Hf2GeSb (space group R3m), neutral Ge vacancy, 28-atom cell, from the pure elements by BEEF-vdW (remark: doubtful: it includes the strain energy of another functional's geometry) -> E_form 2.63 eV